Calculated properties

According to r²SCAN+rVV10, a free-standing (112) film of 8 cation layers cut from tetragonal (P42/nmc) HfO2 (indexed on a 3.6 × 3.6 × 5.2 Å cell, with 1 × (O added as a peroxide) on each face per 36 Å² cell) (remark: not checked against measurements) has a separation of cation layers 1 and 2 (layer 1 at the face with the higher vacuum level) of 1.592 Å, a separation of cation layers 2 and 3 (layer 1 at the face with the higher vacuum level) of 1.898 Å, a separation of cation layers 3 and 4 (layer 1 at the face with the higher vacuum level) of 1.816 Å, a separation of cation layers 4 and 5 (layer 1 at the face with the higher vacuum level) of 1.810 Å, a separation of cation layers 5 and 6 (layer 1 at the face with the higher vacuum level) of 1.802 Å and a separation of cation layers 6 and 7 (layer 1 at the face with the higher vacuum level) of 1.937 Å.
At the r²SCAN+rVV10 level, free-standing Al2O3(100) (θ parent phase, C2/m, thickness of 5 cation layers) (indexed with a = 11.8 Å, b = 2.9 Å, c = 5.6 Å, no adsorbates) (remark: not checked against measurements) shows a separation of cation layers 1 and 2 (layer 1 at the face with the higher vacuum level) of 2.978 Å, a separation of cation layers 2 and 3 (layer 1 at the face with the higher vacuum level) of 2.846 Å, a separation of cation layers 3 and 4 (layer 1 at the face with the higher vacuum level) of 2.856 Å and a separation of cation layers 4 and 5 (layer 1 at the face with the higher vacuum level) of 2.839 Å.